DFT results

BiFeB₂O₆ (R3̄, No. 148) was studied in LDA (remark: not the ground state), where its me* equals 1.58 m_0.

K2PdSe2 (Cmc21) was studied in MS-B86bl, where its me* equals 0.68 m_0.

Within BLYP, KLi2Sb (R3m) is found to have a me* of 0.20 m_0.

Within vdW-DF, B3PAsSb (Imm2) is found to have a me* of 0.40 m_0.

Li2Mg2InGaO6 (C2) was studied in rev-vdW-DF2, where its me* equals 0.33 m_0.

InAl₃PSb₃ (R3m, No. 160) was studied in rev-vdW-DF2, where its me* equals 0.16 m_0.

Pb₃Zn₂Se₅ (R3m, No. 160) was studied in r²SCAN+rVV10, where its me* equals 0.20 m_0.

Within HSE06, BaSiS3 (C2/m) is found to have a me* of 0.70 m_0.

Within PBEsol, HfGeO4 (Pmn21) is found to have a me* of 0.36 m_0.

InGa₃Al₄P₈ (R3m, No. 160) was studied in LDA, where its me* equals 0.36 m_0.

HgCd₅S₃Se₃ (P3m1, No. 156) was studied in r²SCAN, where its me* equals 0.10 m_0.

Within PBEsol, ordered Mg₀.₅Zn₀.₅Se (I4̄2d, No. 122) is found to have a me* of 0.14 m_0.

RbKAuAs (Ama2, No. 40) was studied in OFR2, where its me* equals 0.34 m_0.

CaPdO3 (P63mc) was studied in MS1 (remark: doubtful), where its me* equals 2.96 m_0.

CsLiSnBr₂Cl₄ (C2, No. 5) was studied in r²SCAN, where its me* equals 1.17 m_0.

InSbCl₆ (P312, No. 149) was studied in rVV10, where its me* equals 0.72 m_0.